Simulation summary

| Compound | Symmetry | Functional | Heat of formation [eV atom⁻¹] |
|---|---|---|---|
| Sc3As2Se | #71 | r2SCAN meta-GGA | -1.7 |